rMS-RPBEl run on LaYGa2Al2 (P-3m1) finished: density of states within about 0.2 eV of the Fermi level = 0.523 states/eV per atom
HSE06 hybrid DFT run on TiPdNiSn (F-43m), (110) surface, 4.4 Å film finished: density of states within about 0.2 eV of the Fermi level = 0.546 states/eV per atom
HSE06 hybrid DFT run on monoclinic Ga3NPSb (Cm) finished: density of states within about 0.2 eV of the Fermi level = 0.059 states/eV per atom
DFT-LDA run on MnFe6Al5, (010) slab, thickness ≈ 12 Å, indexed as {110} in the underlying cubic cell, Mg substituted for the outermost Al finished: density of states within about 0.2 eV of the Fermi level = 1.043 states/eV per atom, spin polarisation near the Fermi level = -0.90 %, largest spin moment on one atom = 1.973 μB
GGA-PBEsol run on Ca2Ir2In, (100) slab, ~10 Å thick, indexed on the ordered crystal's axes, outermost Ca replaced by Ba finished: density of states within about 0.2 eV of the Fermi level = 0.594 states/eV per atom
HSE06 hybrid DFT run on tetragonal CaLa2As2 (P4/mbm), (100) face, 12.0 Å thick film finished: density of states within about 0.2 eV of the Fermi level = 0.294 states/eV per atom
GGA-PBEsol run on tetragonal UCuPO (P4/nmm), (100) face, 5.6 Å thick film finished: density of states within about 0.2 eV of the Fermi level = 1.337 states/eV per atom, spin polarisation near the Fermi level = 80.23 %, largest spin moment on one atom = 1.504 μB
r2SCAN meta-GGA run on monoclinic Ti2Nb3N5 (C2/m), (100) face, 10.2 Å thick film finished: density of states within about 0.2 eV of the Fermi level = 0.400 states/eV per atom